Cd2PtAg (space group P4/mmm) (on the lattice of Mg2PtAg) was studied in optB88-vdW, where its density of electronic states g(E) within roughly 0.2 eV on either side of the Fermi level equals 0.366 states/eV per atom.
Within PBEsol, MgHfGa$_{2}$ (space group P4/mmm) is found to have an elastic Debye temperature θ$_{D}$ of 347.7 K.
KH$_{2}$N (space group P2$_{1}$/m) was studied in HSE06, where its computed E$_{g}$ (direct) equals 3.610 eV.
Within DSH, AuInTe$_{2}$ (space group P1) ((001) plane strained biaxially by -0.8%) is found to have a computed E$_{g}$ of 1.65 eV.
Ti$_{6}$In$_{2}$O (space group P4/mmm) was studied in PBEsol, where its E$_{form}$ equals -0.77 eV atom⁻¹.
CaO6PbSrZr (space group R3, no. 146) was studied in r2SCAN, where its static k value equals 21.5.
Within HSEsol, LaMnSi (space group P4/nmm) is found to have a computed E$_{g}$ of 0.00 eV.
Hf4AgCu (space group P4/mmm) was studied in PBEsol+SOC, where its computed E$_{g}$ equals 0.00 eV.